ZnBe₃Te₄ in I4̄2m, no. 121, H interstitial (Hᵢ) / r2SCAN, against HSE06's band edges / donor CTL below the CB minimum: 1.94 eV / defect acceptor level above the valence band edge: 0.81 eV / depth ΔE of the deepest defect level from the closer of Ec and Ev: 0.81 eV / formation energy of interstitial H⁺ with the Fermi level at the valence band maximum: 1.42 eV